Computed values

LC-ωPBE gives a Si dangling bond (backed by three Si, a model of the Pb1 centre) near the interface of interface between SiO$_{2}$ and Si(001) (0.6 Å into the Si from interface 2, total charge 0, reaction: Si• + H2 → Si-H + H) (remark: one path at one site in one model; the same calculation in HSE06 missed its lab check) an initial-state energy on the reaction path, measured from the bare neutral dangling bond and isolated H$_{2}$ of 0.15 eV, an energy of the transition state with respect to the neutral dangling bond plus free H$_{2}$ of 1.14 eV and a reaction energy for infinitely separated reactants and products of 0.93 eV.